DFT results

DFT (PBEsol) predicts that Ba2CrO4 [I4/mmm, tetragonal] (remark: without LO-TO splitting) has a highest zone-center phonon frequency of 481 cm⁻¹.
hybrid DFT (HSE06) predicts that BaPdInAl2 [I4mm, tetragonal] has a lowest optical phonon at the zone centre (negative if imaginary) of 70.50 cm⁻¹.
DD-r²SCANH predicts that Cs2MgPbS4 [I-42m, tetragonal] has a calculated smallest direct gap of 3.393 eV.
hybrid DFT (HSE06) gives HfTi3C2As2 [P3m1] a density of states within about 0.2 eV of the Fermi level of 0.503 states/eV per atom.
MACE-MPA-0 (machine-learned potential) gives BeCdSn2Sb2As2 [Fmm2, orthorhombic] a volume of 28.6 Å³ per atom.
DFT (r2SCAN) gives Cr6PdPtN2 [Fm-3m, cubic] a formation energy of -0.10 eV per atom.
hybrid DFT (HSE06) gives Sc3Ga [I4/mmm, tetragonal] a lowest optical phonon at the zone centre (negative if imaginary) of 100.4 cm⁻¹.
hybrid DFT (HSE06) predicts that Y4In2O [I4/mmm] has a volume of 25.2 Å³ per atom.